Calculated properties

compound; symmetry; case; functional; result
Cu6InGa; P-6m2; -; HSE06; D(E) averaged from about 0.4 eV below to about 0.4 eV above E_F 0.239 states/eV per atom
tantalum diboride (TaB₂); P3̄m1; Re substituting for Ta, substituted fraction x = 1/18; vdW-DF3-opt1; ΔE_sub 2.75 eV